At the r2SCAN+rVV10 level, In2S3 [Fddd] shows a calculated smallest direct band-gap energy Eg,dir of 1.44 eV. Experimentally, In2S3 (β, tetragonal, spinel type, I41/amd) has a smallest direct gap of 2.03 eV.
According to a learned potential, quasi-harmonic to first order, on a structure that the potential relaxed and DFT didn't, YGeB [I4_1md, no. 109] has an average linear thermal expansion coefficient at 300 K (machine-learning potential) of 10.7 ppm/K, a mean linear thermal expansion coefficient from 300 to 1000 K predicted by a machine-learning potential of 11.9 ppm/K, a Grüneisen parameter γ at 300 K (MLIP) of 1.69, a (∂P/∂T)_V at 300 K from a machine-learned interatomic potential of 3.84 MPa/K, an axial thermal expansivity along a at T = 300 K using a machine-learned force field of 13.1 ppm/K and an αb (300 K, MLIP) of 13.1 ppm/K.